Simulation summary

crystal & system & method & remark & result \\
\hline
SiH3SiH2 adsorbed on Si-terminated tetragonal MoSi2(112) & - & rev-vdW-DF2 & - & shortest bond from adsorbate Si to surface Si 2.35 angstrom; Si–H bond length in the adsorbate 1.50 angstrom; intra-adsorbate Si–Si bond length 2.35 angstrom \\
SiCl2OCH(CH3)2 on the silicon-terminated (021) surface of C49-phase TiSi2 (lattice parameters a < c < b) & - & rev-vdW-DF2 & - & shortest bond from adsorbate Si to surface Si 2.31 angstrom; intra-adsorbate C–C bond length 1.52 angstrom; C–O bond length in the adsorbate 1.48 angstrom; O–Si bond length in the adsorbate 1.66 angstrom; Si–Cl bond length in the adsorbate 2.08 angstrom \\
SiF2 adsorbed on bare NiSi(010), in the setting Pnma, whose b is the shortest axis & coverage 0.89 per nm², intact & r2SCAN+rVV10 & the thin slab distorts; the surface is metastable, as it has a lower form; at best metastable, as a reacted form is lower in r2SCAN+rVV10 & shortest adsorbate Si–surface Si bond length 2.36 angstrom; largest change in Si–F bond distance upon adsorption -0.005 angstrom \\
SiCl2I adsorbed on Si-terminated tetragonal WSi2(112) & - & rev-vdW-DF2 & - & shortest bond from adsorbate Si to surface Si 2.34 angstrom; maximum Cl–Si bond distance in the adsorbate 2.08 angstrom; Si–I bond length in the adsorbate 2.48 angstrom \\